Simulation summary

At the r²SCAN level, YbHfO3 in No. 62 shows an electric field gradient V_zz at Hf of 5.62 ×10²¹ V/m², a η_Q(Hf) of 0.86, a Hf NQCC (absolute value) of 458 MHz and a maximum hafnium nuclear quadrupole resonance (NQR) frequency of 90.3 MHz.
According to r2SCAN+rVV10, AuSnSe2 in No. 166 has a (ρλ)_max (worst transport axis) of 32.2 ×10⁻¹⁶ Ω m².
At the r2SCAN shifted to the HSE06 gap level, GaAl3O6 in No. 148 shows a direct absorption onset at α = 1 μm⁻¹ of 6.96 eV, a calculated absorption edge offset above E_g of 0.07 eV, a direct absorption onset at α = 10 μm⁻¹ of 7.55 eV, a direct contribution to the absorption coefficient at 589 nm of 0.00 per μm and a limiting efficiency of a 0.5-micrometre-thick solar cell based on the direct absorption spectrum of 0.0 %.
According to r²SCAN, RhPd3As8 in No. 148 has a C11 of 196 GPa, a C12 of 90.6 GPa, a C13 of 100 GPa, a C33 of 181 GPa, a C44 of 67.8 GPa and a C14 of 18.8 GPa.